DFT results

indium(I) iodide (space group Cmcm, orthorhombic), (010) face by r2SCAN+rVV10 (remark: on (010), next to In) -> energy barrier for dissociative chemisorption of CH4(g) with the chosen functional 3.82 eV, dissociation barrier of adsorbed CH4 with the functional used in this calculation 3.94 eV, transition-state energy for CH4 dissociation with the trial's functional 3.82 eV, dissociative adsorption energy of CH4 (adjacent fragments) with the functional used in this run 1.30 eV